Computed values

- imiterite (Ag2HgS2) [P2_1/c, #14]: HSE06 shortest distance between two atoms 2.381 Å
- HgSn3SbP [P2_1/m, #11]: PBEsol shortest distance between two atoms 2.631 Å
- Cd3Zn3S4Se2 [C2]: HSE06 shortest distance between two atoms 2.363 Å
- Pb2RuBiO6 [P2_1/c, #14]: HSE06 (remark: not the ground state) shortest distance between two atoms 1.941 Å
- Ag2AlTe3 [Cc, #9]: r2SCAN shortest distance between two atoms 2.608 Å
- AgCuSnTe3 [P2_1/m, #11]: PBEsol shortest distance between two atoms 2.511 Å
- Pd5S2 [C2/c, #15]: r2SCAN shortest distance between two atoms 2.326 Å
- InGa2PSb2 [Cm]: HSE06 shortest distance between two atoms 2.368 Å
- Nb3CN2 [P21]: r2SCAN shortest distance between two atoms 2.190 Å
- BaTiO3 [C2/c, #15]: HSE06 shortest distance between two atoms 1.734 Å
- ZnInGeAs3 [Cm, #8]: r2SCAN shortest distance between two atoms 2.414 Å
- CuIn2Sn2 [C2/c, #15]: PBEsol shortest distance between two atoms 2.692 Å
- double perovskite La2ZnRhO6: r2SCAN shortest distance between two atoms 1.984 Å
- La2PdNiCu [P2_1/m, #11]: PBEsol shortest distance between two atoms 2.537 Å
- CaZnAs [C2/m]: HSE06 shortest distance between two atoms 2.581 Å
- BaAgF6 [C2/m, #12]: r2SCAN shortest distance between two atoms 1.927 Å